Compound & Space group & System & Functional & Result \\
\hline
Al₂In₂AsSb₃ & Pmm2 & +0.8% (100) biaxial strain & PBEsol & elastic strain energy 1.178 meV per atom; mean in-plane normal stress in the tension-positive convention 0.791 GPa \\
Sc₂Ge₂O₅ & P3̄m1 & - & rev-vdW-DF2 & CBM effective mass 0.63 m₀ \\
body-centered cubic strontium & - & +0.8% (001) biaxial strain & PBEsol+SOC & mean density of states in a window of roughly ±0.2 eV centred on EF 1.148 states/eV per atom \\
γ-TiCu & P4/nmm & -1.5% uniaxial strain along [110] & r²SCAN & mean density of states in a window of roughly ±0.2 eV centred on EF 0.582 states/eV per atom; average vF 3.972 10⁵ m/s; elastic strain energy 1.928 meV per atom; σ (uniaxial, tension positive) -2.539 GPa \\
Al₄NiCo₃ & R3 & - & rSCAN & mean density of states in a window of roughly ±0.2 eV centred on EF 0.722 states/eV per atom \\
Ti₄CN₃ & Cmmm & -0.5% (100) biaxial strain & PBE & mean density of states in a window of roughly ±0.2 eV centred on EF 0.365 states/eV per atom; elastic strain energy 0.953 meV per atom; mean in-plane normal stress in the tension-positive convention -3.038 GPa \\
ZrTi2GeO8 & P2 & +3% uniaxial strain along [010] & LDA & elastic strain energy 5.204 meV per atom; σ (uniaxial, tension positive) 4.898 GPa \\
In3GaTe2Se2 & P3m1 & - & PBE+D3(BJ) & E_f -0.38 eV/atom \\